DFT results

- Bi2ScSbSe2Te4 in Pm: MS2 (remark: doubtful) electron band mass 0.37 m_e